Computed values

Crystal; Symmetry; Case; Functional; Density of states within about 0.2 eV of the Fermi level [states/eV per atom]
Rh8Ge; I4/mmm; +3% biaxial strain in the (110) plane; optB88-vdW; 1.433